DFT results

compound & system & theory & remark & smallest-magnitude principal value of the ²⁹Si hyperfine tensor [MHz] & ²⁹Si A-tensor principal component of second-largest magnitude [MHz] & ²⁹Si HF tensor principal value A_ii (largest in magnitude) [MHz] \\
\hline
3C-carborundum & magnesium dopant on a silicon site (Mg_Si), 3C polytype, charge -1, spin 1/2, about C3v symmetry, nucleus: Si with 4 C at 1.86 to 1.89 Å, 1.86 Å from the atom with the most spin, mean of 3 alike & HSE & the isotropic part lacks core polarization & 26.7 & 27.0 & 28.7 \\
diamond cubic elemental silicon & selenium-platinum pair (Se_Si–Pt_Si), charge 0, spin 1, about C3v symmetry, nucleus: Si with 4 Si at 2.36 Å, 3.81 Å from the atom with the most spin, mean of 6 alike & HSE & the ground state is unsure; sensitive to the k-mesh; rough, as it's sensitive to the k-mesh; the isotropic part lacks core polarization & -17.9 & -18.9 & -24.3 \\